DFT results

When MgRhTiTl (F-43m) is calculated with evGW0@r2SCAN, the theoretical Eg^dir is 1.229 eV. In the lab, unstrained TaGe2 (C40, P6222) shows a band gap of 0 eV (a metal, no gap). We ran PBEsol on tantalum digermanide (I4/mmm) (using the MoGe2 cell parameters) and found that its theoretical electronic band gap is 0.00 eV. When AlCu2Sr (P63/mmc) is calculated with r2SCAN, the D_calc is 4.742 g/cc, the mean nearest-neighbour (NN) spacing is 2.617 Å, the cell parameter a is 4.266 Å, the cell parameter along the c axis is 10.74 Å and the mean distance between the strontium site and the 14 closest atoms is 3.453 Å. We ran PBEsol on Sr2Cr3As2O2 (I-4m2) (at 8 GPa) and found that its average volume per atom is 14.7 Å³/atom. We ran HSE06 on Se4SnZn2 (I-4) and found that its lowest zone-centre optic mode frequency (negative when imaginary) is 71.98 1/cm. When K2PdS2 (Cmc21) is calculated with PBEsol, the electron band mass is 0.74 m0. We ran HISS on Co5Gd2IrPt4 (Immm) (remark: doubtful: the cell isn't fully relaxed) and found that its mean density of states in a window of roughly ±0.4 eV centred on EF is 0.317 states/eV per atom, its electron spin polarization in an energy window around EF is 1.32 %, its largest atomic spin magnetic moment is 6.984 μ_B and its mixing energy relative to GdIr3Pt2 and GdCo3Pt2 in the P6/mmm structure is -32.61 meV atom⁻¹. We ran HISS on NiTi2Zr (P4/mmm) (remark: without LO-TO splitting) and found that its highest Γ-point phonon frequency is 269 1/cm. When MgTe4Zn3 (P-43m) is calculated with r2SCAN, the static εr is 9.7. We ran DD-r2SCANH on Sr2InO3H (I4mm) and found that its theoretical Eg^dir is 5.863 eV. We ran PBEsol on TiSiC2 (R3m) (+2% biaxial strain in the (0001) plane, other dimensions held) and found that its theoretical electronic band gap is 1.01 eV. When BiInS2 (P2/c) is calculated with r2SCAN, the E_form is -0.56 eV per atom.